Computed values

carbon dioxide (CO2) in P42/mnm, no. 136, P = 0.5 GPa
functional: r2SCAN+D3(BJ)
remark: doubtful
lattice parameter a: 4.173 Å